cubic magnesium polonide (space group F-43m) by derived from the relaxation of a second structure type (r2SCAN+rVV10) → calculated absolute difference in the density-functional band gap Eg with respect to the NaCl-type structure 1.28 eV